{"formula": "interstitial H near the interface of GeO2 on Ge(001)", "case": "2.4 Å into the amorphous GeO2 from interface 1, bonded to 1 O at charge +1, bonded to 1 O at charge -1", "xc": "r2SCAN", "remark": "one site in one model; one charge is only metastable; the H stays a proton, with its electrons on the stack's own atoms; its depth differs with its charge; the same calculation in HSE06 missed its lab check", "ε(+1/0) − E_VBM, Ge [eV]": -0.28}